Crystal, Symmetry, Case, Functional, Remark, Result
NbTaNaKO6, F-43m, -, DFT (PBE), doubtful: the cell and its end members may not have kept one structure, energy of mixing from K2TaNbO6 and Na2TaNbO6 in the Fm-3m structure 2.259 meV/atom
Zn4Cd8SeS7Te4, P1, -, PET-MAD-S 1.6 (machine-learned potential), -, shear modulus (Hill average) 17.15 GPa; Young's modulus (Hill average) 46.44 GPa; highest zone-centre vibration of the computed cell 302.7 cm⁻¹; energy of mixing from Cd2ZnSe2Te and Cd2ZnS2Te in the Cm structure -3.264 meV/atom
silicon ditelluride, -, ultrathin sheet, DFT (PBEsol), doubtful, density of states within about 0.4 eV of the Fermi level 0.494 states/eV per atom
V2TiHfSi8, Cm, -, PET-OMat-S (machine-learned potential), -, bulk modulus 142 GPa
MnP-type molybdenum monoarsenide(100), Pnma, 12.1 Å film, DFT (PBE), -, density of states within about 0.2 eV of the Fermi level 0.778 states/eV per atom
monoclinic cobalt monogermanide(100), -, 11.6 Å film, DFT (PBE), -, work function 4.47 eV
ScBiSb2Se3Te3, Pm, -, DFT (PBE), -, density 5.794 g/cm³; mean distance to the nearest neighbour 2.836 Å; lattice constant a 7.275 Å; lattice constant b 4.160 Å; lattice constant c 10.87 Å; β of the conventional cell 103.3 °
Ba3Ge2(100), P4_32_12, 6.2 Å film, DFT (PBEsol), -, theoretical band gap 0.00 eV
BiIn7Au4, Amm2, -, DFT (PBE), -, density of states within about 0.4 eV of the Fermi level 0.350 states/eV per atom
beta-gold monoselenide, -, -, DFT (PBEsol), -, density of states within about 0.2 eV of the Fermi level 0.167 states/eV per atom; mean Fermi velocity 5.196 10⁵ m/s
molybdenum disulfide, -, "neutral v_{S} center in a sheet, under +1.5% of biaxial strain in its plane, 36-atom cell, S-rich", PET-OMat-S (machine-learned potential), -, formation energy 2.82 eV
Ru2GeSi, P4/mmm, "(110) surface, 8.3 Å film", rVV10, -, work function 5.00 eV
bcc lithium, -, "neutral C_{i} center, 54-atom cell, from the pure elements", DFT (PBEsol), doubtful: it includes the strain energy of another functional's geometry, formation energy 1.78 eV
In5Au3Ag2, Pm, -, DFT (PBEsol), -, formation energy -0.11 eV per atom
TaNb, Pm-3m, -, DFT (PBE), -, volume 18.2 Å³ per atom
GeSi2N4, Pm, -, LAK, doubtful: it includes the strain energy of another functional's geometry, formation energy -0.88 eV per atom
InGaSSe, R3m, -, PBE0@PBE, -, theoretical smallest direct gap 1.673 eV
Fe2Li2CS, P4mm, "neutral v_{Fe} center, 24-atom cell", DFT (PBEsol), -, mean outward shift of the defect site's first shell of neighbours 0.042 Å; largest shift of a host atom 0.448 Å
HgCd2S2Se(010), Cm, 4.1 Å film, DFT-LDA, -, electron affinity 4.23 eV
3C-silicon carbide(110), F-43m, "10.8 Å film, hydrogen-capped", PBE+D3, doubtful: it includes the strain energy of another functional's geometry, surface energy relative to the bulk and H2 molecules 0.076 J/m²
TiZrHfN3, P3m1, "C_{N} center (next to 3 Hf and 3 Zr), 1 in 12", DFT (PBE), -, density of states within about 0.4 eV of the Fermi level 0.349 states/eV per atom
pyrite palladium diselenide, -, "Ag_{Pd} center, 1 in 8", DFT (PBEsol), -, substitution energy 0.74 eV
ReMoS4, Pm, "ultrathin sheet, 1 layer", LDA+SOC, -, work function 4.79 eV
CdPbTe2(11-20), R-3m, 9.0 Å film, RPBE, -, electron affinity 3.77 eV